α-cristobalite SiO<sub>2</sub>(101) surface with 4.9 single silanol groups per nm², band of the bend of OH bonded to Si (mixed with the Si-O stretch of OH bonded to Si; motion of the slab's own bonds; one mode per cell) at the reacting site before the step B-O-H* + Hf(NMe2)4 → B-O-Hf(NMe2)3* + HNMe2 (earlier: BCl3 binds at O-H and loses Cl as HCl, then H2O replaces the grafted group's Cl with OH, releasing HCl (twice)), lateral cell size 1.6 nm²
functional: rev-vdW-DF2
remark: such values missed their lab check in r2SCAN+rVV10
harmonic wavenumber: 866 cm-1

Al2O3 on Si(001), Al atom (bonded to 4 O at 1.75 to 1.79 Å; 3.2 Å from the defect's centre; 1.7 Å into the amorphous Al2O3 from the interface) at a Si dangling bond (backed by two Si and one O) with P in place of the Si (charge -1; spin moment 1 μB; 0.8 Å into the Si from the interface) in a stack
functional: PBEsol ΔSCF on HSE06 geometries
remark: atoms' shifts narrowly missed their lab check; one small model of the interface; includes a wider rearrangement of the stack; the frozen core made Al's shifts 12% off in test molecules
initial-state part of the Al 2p shift (relative to the mean line inside the amorphous Al2O3 without the defect): -0.98 eV
final-state (screening) part of the Al 2p shift (relative to the mean line inside the amorphous Al2O3 without the defect): -0.35 eV

wurtzite AlN (P63mc), Y on Al's site, charge +1, spin 1/2, about Cs symmetry, nucleus: Al with 4 N at 1.85 to 1.96 Å, 1.96 Å from the atom with the most spin
functional: r2SCAN on HSE06 geometries
quadrupole coupling eQVzz/h of ²⁷Al: 10.5 MHz
net spin on the atom (in its Voronoi cell): -0.003 electrons

H_O (one H on an O site) in amorphous SnO<sub>2</sub>, 12 sampled electron trap sites, E<sub>F</sub> at the CBM
functional: HSE06 (relaxed in HSE06)
remark: a learned potential made the glass; not checked against measurements
share of sites whose stable charge is +1: 100 %

surface reaction MoO(a) → Mo(a) + O(a) over Si-terminated Mo<sub>3</sub>Si(110) precovered by Si at 14.8 per nm², simulation cell of 1.35 nm² in the surface plane
functional: harmonic transition-state theory on RPBE//rev-vdW-DF2
remark: the surface itself rearranges; the layer has a lower arrangement that the search missed; the barrier may be too high, as the path starts above the reactants' lowest state; the saddle has no imaginary mode on a rigid slab; a lower path, on which other bonds change too, may exist
log10 of the backward rate constant in s⁻¹ (300 °C, per site at unit coverages): 2.1

the gas-phase abstraction SiF4 + GeH3 → SiF3 + GeH3F
functional: transition-state theory with Eckart tunneling on PBE0-D3(BJ)//ωB97X-D3(BJ)
log10 of the rate constant in cm³ molecule⁻¹ s⁻¹ (100 °C, high-pressure limit): -33.9
log10 of the rate constant in cm³ molecule⁻¹ s⁻¹ (200 °C, high-pressure limit): -29.4
log10 of the rate constant in cm³ molecule⁻¹ s⁻¹ (300 °C, high-pressure limit): -26.4
log10 of the rate constant in cm³ molecule⁻¹ s⁻¹ (400 °C, high-pressure limit): -24.3

the gas-phase protolysis Sn(CH3)2I2 + HI → Sn(CH3)I3 + CH4
functional: PBE0-D3(BJ)//ωB97X-D3(BJ)
remark: the same calculation in ωB97M-V missed its lab check on activation energies
activation enthalpy at 298 K (from separated reactants, singlet path): 94.6 kJ/mol

B on Si's site near the interface of SiO2 on Si3N4, 0.8 Å into the amorphous SiO2 from interface 2, at a site bonded to 1 N + 3 O
functional: DFT-HSE06
remark: one site in one model; this method missed its lab check
effective correlation energy U (charge 0): 0.93 eV